Calculated properties

Task: estimate the ωB97M-V//ωB97X-D3(BJ) result for the gas-phase dissociative electron attachment e⁻ + AlCl2(SMe) → AlCl(SMe) + Cl⁻ (remark: not checked against measurements).
Answer: thermochemical onset at 0 K 1.49 eV

Task: estimate the PBE0-D3(BJ)//ωB97X-D3(BJ) result for the gas-phase EI fragmentation pathway SiH2Cl + e⁻ → SiHCl + H⁺ + 2e⁻ (remark: not checked against measurements).
Answer: thermochemical onset at 0 K 16.22 eV

Q: What does r²SCAN-D4//ωB97X-D3(BJ) give for the gas-phase dissociative ionization e⁻ + IrCp(CO)(NCMe) → Ir(CO)(NCMe)⁺ + Cp + 2 e⁻ (NCMe: acetonitrile) (remark: not checked against measurements)?
A: The thermochemical onset at 0 K is 10.42 eV.

Task: estimate the r²SCAN-D4//ωB97X-D3(BJ) result for the gas-phase dissociative electron attachment e⁻ + C2HF3 → CF2=CH + F⁻ (parent molecule: trifluoroethylene) (remark: not checked against measurements).
Answer: thermochemical onset at 0 K 1.70 eV

Task: estimate the PBE0-D3(BJ)//ωB97X-D3(BJ) result for the gas-phase ion-pair formation e⁻ + RuOF2 → RuF2⁺ + O⁻ + e⁻ (remark: not checked against measurements).
Answer: thermochemical onset at 0 K 12.86 eV

Task: estimate the CCSD(T)//ωB97X-D3(BJ) result for ion-pair production in the gas phase (e + YCl2(NCO) → YCl(NCO)⁺ + Cl⁻ + e) (remark: not checked against measurements).
Answer: thermochemical onset at 0 K 8.30 eV

Q: What does B2GP-PLYP-D3(BJ)//ωB97X-D3(BJ) give for dissociative electron attachment to gas-phase WF5(OH) producing WF5⁻ and OH (remark: not checked against measurements)?
A: The thermochemical onset at 0 K is 1.92 eV.

Q: What does B2GP-PLYP-D3(BJ)//ωB97X-D3(BJ) give for the gas-phase dissociative electron attachment e⁻ + Ta(NEt)Br3 → Ta(NEt)Br2 + Br⁻ (remark: not checked against measurements)?
A: The thermochemical onset at 0 K is 1.17 eV.

Q: What does r²SCAN-D4//ωB97X-D3(BJ) give for the gas-phase dissociative electron attachment e⁻ + SiCl2(NMe2)2 → SiCl(NMe2)2 + Cl⁻ (remark: not checked against measurements)?
A: The thermochemical onset at 0 K is 1.20 eV.

Task: estimate the r²SCAN-D4//ωB97X-D3(BJ) result for the Ir(OH)2⁺ + O + 2e⁻ channel in electron ionization of gaseous IrO(OH)2 (remark: not checked against measurements; includes a large, rough spin-orbit shift).
Answer: thermochemical onset at 0 K 13.77 eV

Q: What does CCSD(T)//ωB97X-D3(BJ) give for ion-pair production in the gas phase (e + TiHCl3 → TiHCl2⁺ + Cl⁻ + e) (remark: not checked against measurements; some of this molecule's thresholds have a large triples correction; a ground state's spin is unsure)?
A: The thermochemical onset at 0 K is 9.35 eV.

Task: estimate the B2GP-PLYP-D3(BJ)//ωB97X-D3(BJ) result for the gas-phase dissociative ionization e⁻ + Hdmpd → CH3CCHC(CH2)CH3⁺ (rearranged) + CH3 + 2 e⁻ (parent molecule: 2,4-dimethyl-1,3-pentadiene) (remark: this method's mean absolute error is over its lab check's limit).
Answer: thermochemical onset at 0 K 9.93 eV

Q: What does PBE0-D3(BJ)//ωB97X-D3(BJ) give for the GaH(NH3)⁺ + H + 2e⁻ channel in electron ionization of gaseous GaH2(NH3) (remark: not checked against measurements)?
A: The thermochemical onset at 0 K is 8.87 eV.

Task: estimate the r²SCAN-D4//ωB97X-D3(BJ) result for the gas-phase dissociative electron attachment e⁻ + ZnEtCl → ZnEt + Cl⁻ (remark: not checked against measurements).
Answer: thermochemical onset at 0 K 1.04 eV

Task: estimate the PBE0-D3(BJ)//ωB97X-D3(BJ) result for the gas-phase ion-pair formation e⁻ + GaMe3(OH2) → GaMe3⁻ + H2O⁺ + e⁻ (remark: not checked against measurements).
Answer: thermochemical onset at 0 K 12.89 eV

Task: estimate the B2GP-PLYP-D3(BJ)//ωB97X-D3(BJ) result for the gas-phase DEA reaction Ge(SiCl3)Cl3 + e⁻ → Ge(SiCl3)Cl2 + Cl⁻ (remark: not checked against measurements).
Answer: thermochemical onset at 0 K 0.31 eV

Q: What does ωB97M-V//ωB97X-D3(BJ) give for the gas-phase dissociative ionization e⁻ + GaF(OH) → GaF⁺ + OH + 2 e⁻ (remark: not checked against measurements)?
A: The thermochemical onset at 0 K is 12.43 eV.

Task: estimate the CCSD(T)//ωB97X-D3(BJ) result for the gas-phase DEA reaction CH2FO + e⁻ → CH2F + O⁻ (parent molecule: fluoromethoxy radical) (remark: not checked against measurements).
Answer: thermochemical onset at 0 K 2.88 eV

Task: estimate the ωB97M-V//ωB97X-D3(BJ) result for the gas-phase dissociative electron attachment e⁻ + SiF3(NHMe) → SiF2(NHMe)⁻ + F (remark: not checked against measurements).
Answer: thermochemical onset at 0 K 5.20 eV

Task: estimate the ωB97M-V//ωB97X-D3(BJ) result for the gas-phase dissociative electron attachment e⁻ + Ga(allyl) → Ga + allyl⁻ (remark: not checked against measurements).
Answer: thermochemical onset at 0 K 1.76 eV

Q: What does PBE0-D3(BJ)//ωB97X-D3(BJ) give for ion-pair production in the gas phase (e + TeOF2 → TeF2⁺ + O⁻ + e) (remark: not checked against measurements)?
A: The thermochemical onset at 0 K is 12.08 eV.

Task: estimate the ωB97M-V//ωB97X-D3(BJ) result for the gas-phase dissociative electron attachment e⁻ + AlCl2(NEtMe) → AlCl2 + NEtMe⁻ (remark: not checked against measurements).
Answer: thermochemical onset at 0 K 3.45 eV

Q: What does CCSD(T)//ωB97X-D3(BJ) give for the electron-induced heterolytic dissociation AlH3(CO) → AlH3⁻ + CO⁺ in the gas phase (remark: not checked against measurements)?
A: The thermochemical onset at 0 K is 14.02 eV.

Q: What does PBE0-D3(BJ)//ωB97X-D3(BJ) give for dissociative electron attachment to gas-phase CF3CH2OCF2CHF2 producing CF3CH2OCF2⁻ and CHF2 (parent molecule: 1,1,2,2-tetrafluoroethyl 2,2,2-trifluoroethyl ether) (remark: not checked against measurements)?
A: The thermochemical onset at 0 K is 2.26 eV.

Q: What does ωB97M-V//ωB97X-D3(BJ) give for electron-induced ion-pair dissociation of gaseous GeH2I into I⁻ and a weakly bound GeH2⁺ complex (remark: not checked against measurements)?
A: The thermochemical onset at 0 K is 7.51 eV.

Task: estimate the ωB97M-V//ωB97X-D3(BJ) result for the gas-phase dissociative ionization e⁻ + TaCl5(NCMe) → TaCl5⁺ + MeCN + 2 e⁻ (NCMe: acetonitrile) (remark: not checked against measurements).
Answer: thermochemical onset at 0 K 11.15 eV

Q: What does CCSD(T)//ωB97X-D3(BJ) give for the gas-phase dissociative electron attachment e⁻ + ZnEt2 → ZnEt⁻ + C2H5 (remark: not checked against measurements)?
A: The thermochemical onset at 0 K is 2.10 eV.

Q: What does B2GP-PLYP-D3(BJ)//ωB97X-D3(BJ) give for the gas-phase dissociative ionization e⁻ + InMe2(NiPr2) → InMe(NiPr2) + CH3⁺ + 2 e⁻ (remark: not checked against measurements)?
A: The thermochemical onset at 0 K is 12.42 eV.

Q: What does PBE0-D3(BJ)//ωB97X-D3(BJ) give for the gas-phase dissociative electron attachment e⁻ + MoCl2(NCMe) → MoCl(NCMe)⁻ + Cl (NCMe: acetonitrile) (remark: not checked against measurements)?
A: The thermochemical onset at 0 K is 3.39 eV.

Q: What does CCSD(T)//ωB97X-D3(BJ) give for the gas-phase dissociative ionization e⁻ + SiCl(OEt) → SiCl⁺ + OEt + 2 e⁻ (remark: not checked against measurements; a structure keeps a stray imaginary mode)?
A: The thermochemical onset at 0 K is 12.15 eV.

Task: estimate the B2GP-PLYP-D3(BJ)//ωB97X-D3(BJ) result for the gas-phase dissociative ionization e⁻ + Ga(allyl)Me2 → Ga(allyl)Me⁺ + CH3 + 2 e⁻ (remark: not checked against measurements).
Answer: thermochemical onset at 0 K 9.02 eV

Task: estimate the CCSD(T)//ωB97X-D3(BJ) result for the gas-phase dissociative electron attachment e⁻ + GaMe(CF3) → Ga(CF3) + CH3⁻ (remark: not checked against measurements).
Answer: thermochemical onset at 0 K 1.21 eV